Calculated properties

We ran r²SCAN+SOC on the (100) surface plane of tetragonal BaGa₄ (space group #139) (11.3 Å thick film) (remark: doubtful) and found that its density of states within about 0.2 eV of the Fermi level is 0.467 states/eV per atom.